Computed values

Within HSE, the (101) facet of tetragonal Fe5Ir in P4/mmm, No. 123 (8.0 Å film) (remark: doubtful: it includes the strain energy of another functional's geometry) is found to have a surface energy of 2.2 J/m2.

Within LDA, the (110) surface of Ca3Pd2Ag in P4/mmm (10.0 Å film) (remark: doubtful: it includes the strain energy of another functional's geometry) is found to have a surface energy of 0.8 J/m2.

The (10-10) facet of δ-Pd2Al3 (14.6 Å film) was studied in GGA-PBEsol, where its surface energy equals 2.0 J/m2.

Within SCAN+rVV10, the (110) facet of tetragonal ordered MgZr0.5Ti0.5 in P4mm, No. 99 (10.5 Å film) (remark: doubtful: it includes the strain energy of another functional's geometry) is found to have a surface energy of 1.5 J/m2.

The (100) surface of BaZn2Bi2 in I4/mmm (7.5 Å film) was studied in PET-OMat-S (machine-learned potential), where its surface energy equals 0.3 J/m2.

The (100) facet of tetragonal CaNiCN in P4/nmm, No. 129 (10.3 Å film) was studied in TM (remark: doubtful: it includes the strain energy of another functional's geometry), where its surface energy equals 1.7 J/m2.

Within HISS, the (001) facet of orthorhombic Zr2ZnN in Cmcm, No. 63 (8.8 Å film) (remark: doubtful: it includes the strain energy of another functional's geometry) is found to have a surface energy of 1.8 J/m2.

Within LDA, the (001) facet of cubic zirconium(IV) sulfide in Fd-3m, No. 227 (10.3 Å film) (remark: doubtful: it includes the strain energy of another functional's geometry) is found to have a surface energy of 0.7 J/m2.

Within r²SCAN, the (100) facet of tetragonal CaAg2GaS4 in I-42m, No. 121 (10.2 Å film) is found to have a surface energy of 0.4 J/m2.

Within LDA, the (11-20) surface of InAlPSb in R3m (8.4 Å film) (remark: doubtful: it includes the strain energy of another functional's geometry) is found to have a surface energy of 0.5 J/m2.

Within HSE, the (001) surface of Ba2SnTe3 in C2/c (13.6 Å film) is found to have a surface energy of 0.3 J/m2.

The (10-10) surface of Zr3FeAl3Si2 in P-62m (5.7 Å film) was studied in r²SCAN, where its surface energy equals 1.6 J/m2.